Simulation summary

Co(CH<sub>3</sub>NC(CH<sub>2</sub>)NCH<sub>3</sub>)* → Co* + CH<sub>3</sub>NC(CH<sub>2</sub>)NCH<sub>3</sub>* on the Si-terminated CoSi<sub>2</sub>(111) surface was studied in harmonic transition-state theory on rev-vdW-DF2 (remark: this method missed its lab check on barriers; no saddle was found on the path), where its log10 of the forward rate constant in s⁻¹ (200 °C) equals 11.6, its log10 of the forward rate constant in s⁻¹ (300 °C) equals 11.9, its log10 of the forward rate constant in s⁻¹ (400 °C) equals 12.2 and its log10 of the backward rate constant in s⁻¹ (300 °C, per site at unit coverages) equals 9.3.

the dissociation of adsorbed CoF into adsorbed Co and F on Co(0001) was studied in harmonic transition-state theory on rev-vdW-DF2 (remark: this method missed its lab check on barriers), where its log10 of the forward rate constant in s⁻¹ (200 °C) equals 5.2, its log10 of the forward rate constant in s⁻¹ (300 °C) equals 6.4, its log10 of the forward rate constant in s⁻¹ (400 °C) equals 7.3 and its log10 of the backward rate constant in s⁻¹ (300 °C, per site at unit coverages) equals 10.0.

the dissociation of adsorbed CH<sub>3</sub>C(CH)CH into adsorbed CH<sub>3</sub>C(C)CH and H on the Al/Sc-terminated Al<sub>3</sub>Sc(111) surface was studied in harmonic transition-state theory on rev-vdW-DF2 (remark: this method missed its lab check on barriers), where its log10 of the forward rate constant in s⁻¹ (200 °C) equals -0.4, its log10 of the forward rate constant in s⁻¹ (300 °C) equals 2.0, its log10 of the forward rate constant in s⁻¹ (400 °C) equals 3.7 and its log10 of the backward rate constant in s⁻¹ (300 °C, per site at unit coverages) equals 5.1.

Within harmonic transition-state theory on optB88-vdW//rev-vdW-DF2, the dissociation of adsorbed NHN into adsorbed NH and N on Rh(111) (remark: the same calculation in rev-vdW-DF2 missed its lab check on barriers) is found to have a log10 of the forward rate constant in s⁻¹ (200 °C) of 2.3, a log10 of the forward rate constant in s⁻¹ (300 °C) of 4.1, a log10 of the forward rate constant in s⁻¹ (400 °C) of 5.5 and a log10 of the backward rate constant in s⁻¹ (300 °C, per site at unit coverages) of -7.8.

Cl transfer from Al(Me-amd)Cl* to the Al/Co-terminated CoAl(110) surface to give Al(Me-amd)* and Cl* (Me-amd: N,N'-dimethylacetamidinate) was studied in harmonic transition-state theory on optB88-vdW//rev-vdW-DF2 (remark: the same calculation in rev-vdW-DF2 missed its lab check on barriers), where its log10 of the forward rate constant in s⁻¹ (200 °C) equals 10.7, its log10 of the forward rate constant in s⁻¹ (300 °C) equals 11.1, its log10 of the forward rate constant in s⁻¹ (400 °C) equals 11.4 and its log10 of the backward rate constant in s⁻¹ (300 °C, per site at unit coverages) equals 10.5.

the reaction Al(CH3)3* → Al(CH3)2* + CH3* on Al/Ni-terminated NiAl(110) precovered with 8.5 CO per nm² (simulation cell of 0.94 nm² in the surface plane) was studied in harmonic transition-state theory on r2SCAN+rVV10//rev-vdW-DF2 (remark: the same calculation in rev-vdW-DF2 missed its lab check on clean surfaces' barriers; it may split as it lands; the barrier may be far too high, as the top wasn't joined to the reactant; no saddle, as the path falls straight to the products), where its log10 of the forward rate constant in s⁻¹ (200 °C) equals 6.5, its log10 of the forward rate constant in s⁻¹ (300 °C) equals 7.1 and its log10 of the forward rate constant in s⁻¹ (400 °C) equals 7.6.

the reaction CH3NH* → CH3N* + H* on Hf/N-terminated HfN(100) was studied in harmonic transition-state theory on RPBE//rev-vdW-DF2 (remark: the program warned about an electronic state), where its log10 of the forward rate constant in s⁻¹ (200 °C) equals 1.0, its log10 of the forward rate constant in s⁻¹ (300 °C) equals 3.3, its log10 of the forward rate constant in s⁻¹ (400 °C) equals 5.0 and its log10 of the backward rate constant in s⁻¹ (300 °C, per site at unit coverages) equals 1.0.

Al(N(CH<sub>3</sub>)<sub>2</sub>)3Cl* → Al(N(CH<sub>3</sub>)<sub>2</sub>)2Cl* + N(CH<sub>3</sub>)<sub>2</sub>* on the Al-terminated RuAl(100) surface was studied in harmonic transition-state theory on rev-vdW-DF2 (remark: this method missed its lab check on barriers), where its log10 of the forward rate constant in s⁻¹ (200 °C) equals 6.7, its log10 of the forward rate constant in s⁻¹ (300 °C) equals 7.8, its log10 of the forward rate constant in s⁻¹ (400 °C) equals 8.5 and its log10 of the backward rate constant in s⁻¹ (300 °C, per site at unit coverages) equals 6.0.

Within harmonic transition-state theory on rev-vdW-DF2, Ir–CH<sub>2</sub>CHCH<sub>2</sub> bond cleavage in adsorbed Ir(CH<sub>2</sub>CHCH<sub>2</sub>), giving Ir* + CH<sub>2</sub>CHCH<sub>2</sub>*, on Ir(211) (remark: this method missed its lab check on barriers) is found to have a log10 of the forward rate constant in s⁻¹ (200 °C) of 1.8, a log10 of the forward rate constant in s⁻¹ (300 °C) of 3.7, a log10 of the forward rate constant in s⁻¹ (400 °C) of 5.0 and a log10 of the backward rate constant in s⁻¹ (300 °C, per site at unit coverages) of 1.8.

Within harmonic transition-state theory on optB88-vdW//rev-vdW-DF2, Al(CH<sub>3</sub>CH(CH<sub>2</sub>)CH<sub>3</sub>)Cl* → Al(CH<sub>3</sub>CH(CH<sub>2</sub>)CH<sub>3</sub>)* + Cl* on the Al/Ir-terminated IrAl(110) surface (remark: the same calculation in rev-vdW-DF2 missed its lab check on barriers) is found to have a log10 of the forward rate constant in s⁻¹ (200 °C) of 9.6, a log10 of the forward rate constant in s⁻¹ (300 °C) of 10.1, a log10 of the forward rate constant in s⁻¹ (400 °C) of 10.4 and a log10 of the backward rate constant in s⁻¹ (300 °C, per site at unit coverages) of 11.9.

Within harmonic transition-state theory on optB88-vdW//rev-vdW-DF2, the reaction CHCHCCHC* + O* → CCHCCHC* + OH* on Ni(111) (remark: the same calculation in rev-vdW-DF2 missed its lab check on barriers) is found to have a log10 of the forward rate constant in s⁻¹ (200 °C, per site at unit coverages) of -2.4, a log10 of the forward rate constant in s⁻¹ (300 °C, per site at unit coverages) of 0.3, a log10 of the forward rate constant in s⁻¹ (400 °C, per site at unit coverages) of 2.3 and a log10 of the backward rate constant in s⁻¹ (300 °C, per site at unit coverages) of 3.2.

Within harmonic transition-state theory on RPBE//rev-vdW-DF2, the reaction NH3* → NH2* + H* on Si-terminated C49-TiSi2(021) (axes a < c < b) is found to have a log10 of the forward rate constant in s⁻¹ (200 °C) of 6.6, a log10 of the forward rate constant in s⁻¹ (300 °C) of 7.6, a log10 of the forward rate constant in s⁻¹ (400 °C) of 8.4, a log10 of the backward rate constant in s⁻¹ (300 °C, per site at unit coverages) of -0.8 and a log10 of the reaction probability per collision from the gas (300 °C) of -6.7.